First-principles data

Nb4W5 in I4/mmm by DFT (r2SCAN) -> resistivity times mean free path along worst axis 9.36 ×10⁻¹⁶ Ω m²
MgAgAu4Zn2 in R-3m by DFT (r2SCAN) -> interband ε2 (0.5 eV) 66, interband ε2 (0.75 eV) 39, interband ε2 (1 eV) 21, interband ε2 (1.25 eV) 14, interband ε2 (1.5 eV) 12, interband ε2 (2 eV) 9.8